Simulation summary

## gas-phase reaction Zr(SiH3)(NMe2)3 → Zr(NMe2)3 + SiH3
PBE0-D3(BJ) results
remark: not checked against measurements
BDE at 298 K: 274.2 kJ mol⁻¹
entropy of reaction, ΔS_rxn (T = 298 K, P = 1 bar): 162 J/(mol K)

## the gas-phase reaction SbMe2(OH) → SbMe2 + OH
ωB97M-V//PBE0-D3(BJ) results
remark: not checked against measurements
BDE at 298 K: 345.7 kJ mol⁻¹
Gibbs free energy of reaction at 298 K and 1 bar: 302 kJ mol⁻¹
Gibbs free energy of reaction at 500 K and 1 bar: 272 kJ mol⁻¹
Gibbs free energy of reaction at 700 K and 1 bar: 243 kJ mol⁻¹

## gas-phase reaction SbCl2(OiPr) → SbCl2 + OiPr
ωB97M(2)//PBE0-D3(BJ) results
remark: not checked against measurements
BDE at 298 K: 323.2 kJ mol⁻¹

## gas-phase reaction MoCl5(OSiMe3) → MoCl5 + OSiMe3
CCSD(T)//PBE0-D3(BJ) results
remark: not checked against measurements
BDE at 298 K: 256.3 kJ mol⁻¹

## gas-phase reaction Si(SiH3)(NMe2)3 → Si(NMe2)3 + SiH3
CCSD(T)//PBE0-D3(BJ) results
BDE at 298 K: 322.8 kJ mol⁻¹

## gas-phase reaction ZrCl3(NC4H8) → ZrCl3 + NC4H8, NC4H8: pyrrolidino
r²SCAN-D4//PBE0-D3(BJ) results
remark: not checked against measurements
BDE at 298 K: 351.6 kJ mol⁻¹

## gas-phase reaction V(NtBu)Et3 → V(NtBu)Et2 + Et
PBE0-D3(BJ) results
BDE at 298 K: 204.2 kJ mol⁻¹
entropy of reaction, ΔS_rxn (T = 298 K, P = 1 bar): 178 J/(mol K)

## gas-phase reaction SnH2(AsH3) → SnH2 + AsH3
ωB97M-V//PBE0-D3(BJ) results
remark: not checked against measurements
BDE at 298 K: 48.2 kJ mol⁻¹
Gibbs free energy of reaction at 298 K and 1 bar: 12 kJ mol⁻¹
Gibbs free energy of reaction at 500 K and 1 bar: -13 kJ mol⁻¹
Gibbs free energy of reaction at 700 K and 1 bar: -37 kJ mol⁻¹

## the gas-phase reaction Sb(iBu)Cl2 → SbCl2 + iBu
CCSD(T)//PBE0-D3(BJ) results
BDE at 298 K: 244.9 kJ mol⁻¹

## gas-phase reaction Pt(C5Me5)2 → Pt(C5Me5) + C5Me5
ωB97M-V//PBE0-D3(BJ) results
remark: not checked against measurements
BDE at 298 K: 341.1 kJ mol⁻¹
Gibbs free energy of reaction at 298 K and 1 bar: 267 kJ mol⁻¹
Gibbs free energy of reaction at 500 K and 1 bar: 218 kJ mol⁻¹
Gibbs free energy of reaction at 700 K and 1 bar: 171 kJ mol⁻¹

## gas-phase reaction GeMe2Cl2 → GeMe2Cl + Cl
r²SCAN-D4//PBE0-D3(BJ) results
BDE at 298 K: 410.8 kJ mol⁻¹

## gas-phase reaction SnCl4(PMe3) → SnCl4 + PMe3
ωB97M-V//PBE0-D3(BJ) results
remark: not checked against measurements
BDE at 298 K: 80.5 kJ mol⁻¹
Gibbs free energy of reaction at 298 K and 1 bar: 33 kJ mol⁻¹
Gibbs free energy of reaction at 500 K and 1 bar: -1 kJ mol⁻¹
Gibbs free energy of reaction at 700 K and 1 bar: -34 kJ mol⁻¹

## gas-phase reaction BHEt2 → BEt2 + H
ωB97M-V//PBE0-D3(BJ) results
remark: not checked against measurements
BDE at 298 K: 437.4 kJ mol⁻¹
Gibbs free energy of reaction at 298 K and 1 bar: 403 kJ mol⁻¹
Gibbs free energy of reaction at 500 K and 1 bar: 378 kJ mol⁻¹
Gibbs free energy of reaction at 700 K and 1 bar: 352 kJ mol⁻¹

## gas-phase reaction MgCp(tBu) → MgCp + tBu
CCSD(T)//PBE0-D3(BJ) results
remark: not checked against measurements
BDE at 298 K: 212.1 kJ mol⁻¹

## gas-phase reaction Sn(nBu)Cl3 → SnCl3 + nBu
ωB97M-V//PBE0-D3(BJ) results
BDE at 298 K: 279.0 kJ mol⁻¹
Gibbs free energy of reaction at 298 K and 1 bar: 222 kJ mol⁻¹
Gibbs free energy of reaction at 500 K and 1 bar: 180 kJ mol⁻¹
Gibbs free energy of reaction at 700 K and 1 bar: 139 kJ mol⁻¹

## gas-phase reaction SnMe3(OSiH3) → SnMe3 + OSiH3
ωB97M(2)//PBE0-D3(BJ) results
remark: not checked against measurements
BDE at 298 K: 433.9 kJ mol⁻¹

## gas-phase reaction MgCp(NEt2) → MgCp + NEt2
CCSD(T)//PBE0-D3(BJ) results
remark: not checked against measurements
BDE at 298 K: 300.5 kJ mol⁻¹

## gas-phase reaction Hf(MeCp)F3 → Hf(MeCp)F2 + F
ωB97M-V//PBE0-D3(BJ) results
remark: not checked against measurements
BDE at 298 K: 652.8 kJ mol⁻¹
Gibbs free energy of reaction at 298 K and 1 bar: 610 kJ mol⁻¹
Gibbs free energy of reaction at 500 K and 1 bar: 582 kJ mol⁻¹
Gibbs free energy of reaction at 700 K and 1 bar: 554 kJ mol⁻¹

## gas-phase reaction HfCp2(NEt2)2 → HfCp2(NEt2) + NEt2
ωB97M(2)//PBE0-D3(BJ) results
remark: not checked against measurements
BDE at 298 K: 310.3 kJ mol⁻¹

## gas-phase reaction SiMe(OH)3 → SiMe(OH)2 + OH
CCSD(T)//PBE0-D3(BJ) results
remark: not checked against measurements
BDE at 298 K: 569.5 kJ mol⁻¹

## gas-phase reaction Fe(C6H6)(cod) → Fe(C6H6) + cod, cod: 1,5-cyclooctadiene
ωB97M(2)//PBE0-D3(BJ) results
remark: not checked against measurements; the functionals disagree widely; far from the other functionals
BDE at 298 K: 411.2 kJ mol⁻¹

## the gas-phase reaction ZnMe(acac) → ZnMe + acac, acac: acetylacetonato
CCSD(T)//PBE0-D3(BJ) results
remark: not checked against measurements
BDE at 298 K: 423.6 kJ mol⁻¹

## the gas-phase reaction TaF5(AsH3) → TaF5 + AsH3
r²SCAN-D4//PBE0-D3(BJ) results
remark: not checked against measurements
BDE at 298 K: 38.7 kJ mol⁻¹

## gas-phase reaction ZnI → Zn + I
r²SCAN-D4//PBE0-D3(BJ) results
BDE at 298 K: 124.1 kJ mol⁻¹